First-principles data

| compound | method | remark | result |
|---|---|---|---|
| the reaction ScCp3* → Sc(cyclo[CCHCHCHCH])Cp2* + H* on Al/Sc-terminated Al3Sc(111) | optB88-vdW//rev-vdW-DF2 | this method puts whole depositions too far uphill; the surface itself rearranges | reaction energy (each species adsorbed separately) -0.93 eV |
| complexation reaction [ScF3(H2O)3] + F⁻ ⇌ [ScF4(H2O)2]⁻ + H2O in aqueous solution | ωB97M-V/C-PCM//B3LYP-D4 with no outer waters | the same calculation in ωB97M-V/SMD missed its lab check | log10 of the binding constant at 25 °C 15.9 |